gaseous Hf(SiMe3)Cl3, name: trichloro(trimethylsilyl)hafnium by B2GP-PLYP-D3(BJ)//ωB97X-D3(BJ) (remark: not checked against measurements) → vertical ionization energy 8.58 eV, adiabatic ionization potential 7.91 eV, vertical electron affinity (VEA) 0.62 eV, adiabatic electron affinity 1.02 eV, anion vertical electron detachment energy (VEDE) 1.74 eV
gaseous HfCl2(NH3), name: amminedichlorohafnium by ωB97M-V//ωB97X-D3(BJ) (remark: not checked against measurements; spin-contaminated) → vertical ionization energy 6.43 eV, adiabatic ionization potential 5.84 eV, vertical electron affinity (VEA) 0.49 eV, adiabatic electron affinity 0.58 eV, anion vertical electron detachment energy (VEDE) 0.73 eV
gaseous GaMe2(nBu), name: butyldimethylgallium by B2GP-PLYP-D3(BJ)//ωB97X-D3(BJ) → vertical ionization energy 8.89 eV
gaseous Si2, name: disilicon by r2SCAN-D4//ωB97X-D3(BJ) (remark: not checked against measurements) → vertical ionization energy 7.85 eV, vertical electron affinity (VEA) 2.10 eV, anion vertical electron detachment energy (VEDE) 2.19 eV